formula; space group; method; net moment [μB per atom]
YbGa2; Fd-3m; r2SCAN meta-GGA; 0.00